- HfO$_4$Zr [Pc], hafnium-site iron (Fe$_{Hf}$), polar orthorhombic phase, Hf and Zr in alternate (001) planes, charge +1, spin 5/2, about C1 symmetry, nucleus: Zr with 7 O at 2.03 to 2.25 Å, 3.31 Å from the atom with the most spin: PBEsol on HSE06 geometries (remark: hardly checked against measurements for such a metal; a lower, rearranged state exists; not a gapped ground state in this method; the isotropic part lacks core polarization) ⁹¹Zr anisotropic hyperfine coupling constant b (A∥ = a + 2b) -0.45 MHz
- baddeleyite (O$_2$Zr), zirconium-site niobium neighboring zirconium-site yttrium (Nb$_{Zr}$–Y$_{Zr}$), charge -1, spin 1/2, about C1 symmetry, nucleus: Zr with 7 O at 2.05 to 2.28 Å, 3.42 Å from the atom with the most spin: DFT-HSE06 (remark: hardly checked against measurements for such a metal; the isotropic part lacks core polarization) ⁹¹Zr anisotropic hyperfine coupling constant b (A∥ = a + 2b) -0.52 MHz